ZrOsAl (Amm2, No. 38), (100) facet | r²SCAN | adsorption energy of H by r2SCAN -0.706 eV | adsorption energy of CO by r2SCAN -2.27 eV | adsorption energy of H less that of CO by r2SCAN 1.56 eV
Ca2Nd2NiMnO8 (Cmme, No. 67) | r²SCAN | bulk modulus 154 GPa
CrRh5 (C2/m) | r²SCAN | volume 13.7 Å³/atom
Y2FeGe4 (P2_1, No. 4) | r²SCAN | mean energy of a set of vacancies 1.16 eV
Ho2InSe (Cmcm, No. 63) | r²SCAN (remark: 4f moments left out) | net moment 0.00 μB/atom
MgHg4Te5 (I-4, No. 82) | a fit to the RPA's screening (on r2SCAN's bands) | inverse range of the screening 1.11 Å⁻¹
MgZnS2 (P-4m2), interstitial Na | the study of a defect (r2SCAN, against HSE06's band edges) | defect's formation energy in mid-gap, under the growth that favours it 0.98 eV | interstitial's formation energy in mid-gap, from its element -0.04 eV
LaRh6Ge3Si (P-6m2, No. 187) | r²SCAN | shear modulus 89 GPa | Young's modulus 231 GPa
Ir2AsO6 (C2/m, No. 12), (001) facet | r2SCAN+rVV10 | surface energy 0.39 J/m2
Ga8SbAs7 (F-43m, No. 216), neutral missing Ga atom (v_Ga) | r²SCAN | change of the net moment by a vacancy 0.00 μB
Ag2CdGeSeS3 (Cm, No. 8) | HSE | calculated band gap 1.40 eV
zinc-blende BeSe (F-43m) | r²SCAN | mean surface energy of the equilibrium shape 0.56 J/m² | share of the equilibrium shape on its main form of face 100 % | flatness of the equilibrium shape 1 | elongation of the equilibrium shape 1 | sphericity of the equilibrium shape 0.90 | formation energy of a 5 nm particle -0.859 eV per atom
HfZrAu2Ga2 (P-6m2, No. 187) | r²SCAN | net moment 0.00 μB/atom
perovskite CaHfO3 | r2SCAN's harmonic phonons, and in part a learned potential's expansion of a structure that it relaxed and DFT didn't | zero-point shift of the gap, with r2SCAN's phonons -479 meV | shift of the gap at 300 K from the static crystal's, with r2SCAN's phonons -569 meV | change of the gap with temperature near 300 K, with r2SCAN's phonons -0.590 meV/K
C15b GdMgNi4, (110) facet | r²SCAN | surface energy 1.85 J/m2
Ca23Hf4SnO32 (Amm2, No. 38) | r2SCAN0 | density 4.34 g/cm³ | energy above competing phases 49 meV/atom